Computed values

Crystal, Symmetry, Case, Functional, Remark, Result
tetragonal TlHBr2, "I4/mcm, tetragonal", [110]–[001] shear strain: +1.5%, GGA-PBEsol, -, orientationally averaged effective hole mass (harmonic average) 0.514 m₀; energy relative to the unstrained structure 0.130 meV per atom; shear stress σ_s 0.104 GPa
orthorhombic MgHF, "Pmn2_1, orthorhombic", -, WC, -, orientationally averaged effective hole mass (harmonic average) 1.260 m₀; median of the optical transition energies 8.502 eV
ScO2, C2/m, -1.2% biaxial strain in the (001) plane, HSE12, doubtful, orientationally averaged effective hole mass (harmonic average) 2.264 m₀
orthorhombic ordered Cs1.5Rb0.5Se, "Fmmm, orthorhombic", -, LDA, doubtful, orientationally averaged effective hole mass (harmonic average) 2.579 m₀
RbKCu2H4, F-43m, -, GGA-PBEsol, -, orientationally averaged effective hole mass (harmonic average) 0.632 m₀
rhombohedral MgSiCl6, "R-3, rhombohedral", -, r2SCAN-L, -, orientationally averaged effective hole mass (harmonic average) 1.115 m₀
rhombohedral Bi6O8Te, "R-3, rhombohedral", -, GGA-PBEsol, doubtful, orientationally averaged effective hole mass (harmonic average) 2.027 m₀
HfZrSn2S8, C2/m, +1.2% biaxial strain in the (001) plane, GGA-PBEsol, doubtful: the gap is so narrow that the bands may be inverted, orientationally averaged effective hole mass (harmonic average) 0.301 m₀
Mg3HgTeSe3, Imm2, -, r²SCAN, -, orientationally averaged effective hole mass (harmonic average) 0.353 m₀; ΔE relative to the R3m configuration 3.365 meV per atom
CsLiZrF6, P312, +1.5% biaxial strain in the (0001) plane, SG4, -, orientationally averaged effective hole mass (harmonic average) 2.952 m₀
Y6WS12, R-3, -0.8% biaxial strain in the (0001) plane, r²SCAN, -, orientationally averaged effective hole mass (harmonic average) 0.650 m₀; energy relative to the unstrained structure 1.279 meV per atom; average in-plane stress (σ_xx + σ_yy)/2 (tensile > 0) -1.063 GPa
Ba2ScNbO6, Amm2, "-4.5% biaxial strain in the (010) plane, other dimensions held", WC, -, orientationally averaged effective hole mass (harmonic average) 0.774 m₀